Computed values

When hydroxylated monoclinic HfO₂(001) (7.6 bridging OH per nm²) with adsorbed BF₃ (associative (non-dissociative) adsorption at 0.95 nm⁻²) is calculated with r²SCAN+rVV10, the shortest bond from adsorbate F to surface Hf is 2.23 Å, the shortest bond from adsorbate B to surface O is 1.46 Å, the shortest O-H···F hydrogen bond length, from surface H to acceptor F is 1.72 Å and the largest change in B–F bond distance upon adsorption is 0.191 Å.
We ran rev-vdW-DF2 on CH₃F adsorbed on the Hf/N-terminated HfN(100) surface and found that its shortest F–Hf bond length between adsorbate and surface is 2.41 Å, its d_C–H of the adsorbed species is 1.10 Å and its d_C–F of the adsorbed species is 1.43 Å.